{"compound": "SiHMe3 adsorbed on hydroxylated hexagonal La2O3(0001), with 10.0 OH per nm²", "system": "coverage 0.83 per nm², intact", "method": "r2SCAN+rVV10", "remark": "one of several forms of this termination; the surface is metastable, as it has a lower form", "shortest bond from adsorbate H to surface La [Å]": 2.98}